{"formula": "substitutional N at the O site in amorphous In₂O₃", "case": "for EF at the conduction band minimum and ½N₂ and ½O₂ reservoirs, at the oxygen site formerly bound to indium at 2.02, 2.10 and 2.16 Å", "xc": "DFT-HSE06", "remark": "a learned potential made the glass; not checked against measurements, and a related check on crystals missed; one site in one model", "formation energy at charge +1 [eV]": 5.04, "formation energy at charge -1 [eV]": 4.68}
{"formula": "acetylacetone (enol) adsorbed on Si0.5Ge0.5(100)-(2×1), with one H on each dimer atom", "case": "molecular adsorption, coverage 0.82 nm⁻²", "xc": "RPBE-D3//r2SCAN+rVV10", "remark": "not checked against measurements; one random arrangement of the alloy; at best metastable, as a reacted form is lower in r2SCAN+rVV10", "E_ads (negative for stable adsorption) [eV]": -0.33}
{"formula": "AlB2-type MgB2", "sg": "P6/mmm", "xc": "PBEsol + Boltzmann transport with electron-phonon scattering", "remark": "the same calculation in r2SCAN missed its lab check; the phonons aren't converged", "electron-phonon resistivity at 295 K along [100] [μΩ·cm]": 5.75, "electrical resistivity due to phonon scattering at 295 K, current along c [μΩ·cm]": 5.35, "phonon-limited electrical resistivity at 295 K from the direction-averaged conductivity [μΩ·cm]": 5.61, "electron mean free path λ at 295 K, from the ρλ product and the phonon-limited resistivity [nm]": 16.2}
{"formula": "wurtzite GaN", "sg": "P63mc", "case": "vacancy of N next to interstitial H, charge +1, spin 1/2, about Cs symmetry, nucleus: N with 4 Ga at 1.92 to 1.95 Å, 1.92 Å from the atom with the most spin, mean of 4 alike", "xc": "DFT-HSE06", "remark": "this charge is never the stable one", "p-orbital spin population in the atom's PAW sphere [electrons]": 0.034}